Simulation summary

crystal  system  functional  remark  harmonic ν_max of H [cm-1]  Bader charge of H [e]
amorphous tin zinc oxide (Sn:Zn = 1:1 in atomic ratio) with interstitial hydrogen  Zn–H–Sn bridge in charge state -1, Zn–H 1.66 Å, H–Sn 1.82 Å, min. H···O separation 2.50 Å  r2SCAN  a learned potential made the glass; this method's wavenumbers just missed their lab check  1802  -0.44
an O vacancy holding one H in amorphous In-Sc oxide (In:Sc = 5:1)  charge -1, with H bonded to In at 1.82 Å, In at 2.07 Å, and 2.30 Å from the nearest O  r2SCAN  a learned potential made the glass; this method's wavenumbers just missed their lab check  1518  -0.46